We ran HISS on a neutral Ge-on-Te antisite (next to 3 Ag and 3 Sb) in Ag4GeSb3Te8 (R-3m) (32-atom cell) and found that its near-Fermi-level density of states (DOS, window half-width ≈ 0.4 eV) is 0.266 states/eV per atom.
When tetragonal LaTiPO (#129) is calculated with HSE06, the near-Fermi-level density of states (DOS, window half-width ≈ 0.4 eV) is 0.333 states/eV per atom.
We ran r²SCAN+SOC on a neutral Mg-site vacancy (V_Mg) in triclinic Mg2HfGa5 (#2) (supercell size: 32 atoms) and found that its near-Fermi-level density of states (DOS, window half-width ≈ 0.4 eV) is 0.334 states/eV per atom.
We ran SCAN+rVV10 on Ag incorporated on the Ti sublattice (Ag_Ti) in tetragonal PbTiO3 (#99) (1-in-8 replacement) (remark: doubtful: it includes the strain energy of another functional's geometry) and found that its substitution energy E_sub is 11.7 eV.
We ran r2SCAN on a neutral Mg-on-Sr antisite in BaSrMgTaO6 (F-43m) (40-atom cell) and found that its near-Fermi-level density of states (DOS, window half-width ≈ 0.4 eV) is 0.692 states/eV per atom.
We ran MACE-MPA-0 (machine-learned potential) on a (001)-oriented orthorhombic Ni8ZnSi2 surface (#71) (5.3 Å thin film) and found that its surface energy is 2.2 J m-2.
When orthorhombic CaCuAl (#62) is calculated with PBEsol, the volume per atom is 19 Å³ per atom.
We ran r2SCAN on N incorporated on the O sublattice (N_O) in rhombohedral CrSnO2 (#166) (1-in-14 replacement) and found that its near-Fermi-level density of states (DOS, window half-width ≈ 0.4 eV) is 0.113 states/eV per atom, its spin polarization ratio near the Fermi energy is 16.50 % and its highest spin moment of any atom is 2.620 Bohr magnetons.